We ran r²SCAN on the (100) surface of LiO3 in Imm2 (8.2 Å film) and found that its work function is 5.44 eV.

When the (100) surface plane of Ba2O in P4/nmm, no. 129 (10.1 Å film) is calculated with HSE06, the work function is 2.12 eV.